Computed values

manganese zinc fluoride MnZnF4 [P2_1/c, No. 14], (010) surface, film 7.2 angstroms in thickness
functional: r²SCAN
remark: not the ground state
magnetic moment: 0.83 μB per atom